Simulation summary

- ScIr₅ (space group No. 65): r²SCAN reflectance (450 nm) 63 %, reflectance (550 nm) 66 %, reflectance (633 nm) 66 %, reflectance (650 nm) 66 %